Calculated properties

With DFT (r2SCAN), we obtain for ZrTiIr in Imma (+1% biaxial strain in the (001) plane, other dimensions held) a mean distance to the nearest neighbour of 2.738 Å, a shortest distance from Ir to its first shell of neighbours of 2.632 Å and a longest distance from Ir to its first shell of neighbours of 3.195 Å.

Calculations on In$_{2}$MgSe$_{2}$Te$_{2}$ in C2 with PET-MAD-S 1.6 (machine-learned potential) yield a volume of 32.4 Å³ per atom.